First-principles data

## Nb$_{6}$MoZn (I4/mmm)
DFT-r2SCAN results
unscreened free-carrier plasma energy ħω_p: 4.83 eV
smallest eigenvalue of the unscreened plasma frequency tensor: 4.28 eV
lowest bulk plasmon energy: 11.73 eV
LSPR quality factor −ε′/ε″ (λ = 633 nm): 0.49
solar-weighted absorptance of an optically thick sample: 32 %
visible light transmission (VLT) through a 10 nm film: 17 %

## SrLa$_{3}$Ir (Imma)
DFT-r2SCAN results
unscreened free-carrier plasma energy ħω_p: 2.12 eV
smallest eigenvalue of the unscreened plasma frequency tensor: 1.82 eV
lowest bulk plasmon energy: 9.86 eV
LSPR quality factor −ε′/ε″ (λ = 633 nm): 0.13
solar-weighted absorptance of an optically thick sample: 44 %
visible light transmission (VLT) through a 10 nm film: 29 %

## Ta$_{5}$Nb$_{5}$Rh$_{2}$ (C2/m)
DFT-r2SCAN results
unscreened free-carrier plasma energy ħω_p: 3.77 eV
smallest eigenvalue of the unscreened plasma frequency tensor: 3.56 eV
lowest bulk plasmon energy: 21.83 eV
LSPR quality factor −ε′/ε″ (λ = 633 nm): 0.43
solar-weighted absorptance of an optically thick sample: 32 %
visible light transmission (VLT) through a 10 nm film: 17 %

## CrCo$_{2}$Ru (P4/mmm)
DFT-r2SCAN results
unscreened free-carrier plasma energy ħω_p: 4.47 eV
smallest eigenvalue of the unscreened plasma frequency tensor: 4.30 eV
lowest bulk plasmon energy: 21.90 eV
solar-weighted absorptance of an optically thick sample: 35 %
visible light transmission (VLT) through a 10 nm film: 9 %
bandwidth of hyperbolic dispersion: 0.00 eV

## InGa3Sn3 (P63/m)
DFT-r2SCAN results
unscreened free-carrier plasma energy ħω_p: 7.15 eV
smallest eigenvalue of the unscreened plasma frequency tensor: 6.33 eV
lowest bulk plasmon energy: 13.02 eV
LSPR quality factor −ε′/ε″ (λ = 633 nm): 2.4
solar-weighted absorptance of an optically thick sample: 10 %
visible light transmission (VLT) through a 10 nm film: 11 %

## Sc4AuSbO (Cmcm)
DFT-r2SCAN results
unscreened free-carrier plasma energy ħω_p: 1.62 eV
smallest eigenvalue of the unscreened plasma frequency tensor: 1.13 eV
lowest bulk plasmon energy: 9.40 eV
LSPR quality factor −ε′/ε″ (λ = 633 nm): 0.21
solar-weighted absorptance of an optically thick sample: 49 %
visible light transmission (VLT) through a 10 nm film: 41 %

## Li$_{4}$Cd (C2/m)
DFT-r2SCAN results
unscreened free-carrier plasma energy ħω_p: 6.35 eV
smallest eigenvalue of the unscreened plasma frequency tensor: 6.26 eV
lowest bulk plasmon energy: 8.20 eV
LSPR quality factor −ε′/ε″ (λ = 633 nm): 4.4
solar-weighted absorptance of an optically thick sample: 17 %
visible light transmission (VLT) through a 10 nm film: 65 %

## Ca2Rh3Ir3B4 (P2/m)
DFT-r2SCAN results
unscreened free-carrier plasma energy ħω_p: 3.96 eV
smallest eigenvalue of the unscreened plasma frequency tensor: 3.73 eV
lowest bulk plasmon energy: 12.28 eV
solar-weighted absorptance of an optically thick sample: 50 %
visible light transmission (VLT) through a 10 nm film: 27 %
bandwidth of hyperbolic dispersion: 0.00 eV

## Ta$_{2}$RuPd$_{6}$ (C2/m)
DFT-r2SCAN results
unscreened free-carrier plasma energy ħω_p: 3.53 eV
smallest eigenvalue of the unscreened plasma frequency tensor: 3.13 eV
lowest bulk plasmon energy: 10.25 eV
solar-weighted absorptance of an optically thick sample: 38 %
visible light transmission (VLT) through a 10 nm film: 16 %
bandwidth of hyperbolic dispersion: 0.00 eV

## Sc$_{3}$ZnC$_{4}$ (Immm)
DFT-r2SCAN results
unscreened free-carrier plasma energy ħω_p: 2.91 eV
smallest eigenvalue of the unscreened plasma frequency tensor: 2.70 eV
lowest bulk plasmon energy: 12.56 eV
solar-weighted absorptance of an optically thick sample: 54 %
visible light transmission (VLT) through a 10 nm film: 38 %
bandwidth of hyperbolic dispersion: 0.00 eV

## PtAu5 (Cmmm)
DFT-r2SCAN results
unscreened free-carrier plasma energy ħω_p: 7.46 eV
smallest eigenvalue of the unscreened plasma frequency tensor: 7.22 eV
LSPR quality factor −ε′/ε″ (λ = 633 nm): 0.89
solar-weighted absorptance of an optically thick sample: 27 %
visible light transmission (VLT) through a 10 nm film: 33 %
bandwidth of hyperbolic dispersion: 0.00 eV

## In$_{5}$Sn$_{2}$Bi$_{4}$ (P2/m)
r2SCAN+rVV10 results
unscreened free-carrier plasma energy ħω_p: 5.03 eV
smallest eigenvalue of the unscreened plasma frequency tensor: 3.52 eV
lowest bulk plasmon energy: 12.14 eV
LSPR quality factor −ε′/ε″ (λ = 633 nm): 0.76
solar-weighted absorptance of an optically thick sample: 25 %
visible light transmission (VLT) through a 10 nm film: 15 %